DFT results

compound  space group  theory  remark  ΔH_mix relative to Sc₂O₃ (Pnma) and Y₂O₃ (Pnma) [meV atom⁻¹]
Y₇ScO₁₂  Pm, monoclinic  DFT (PBEsol)  doubtful: the cell and its end members may not have kept one structure  25.59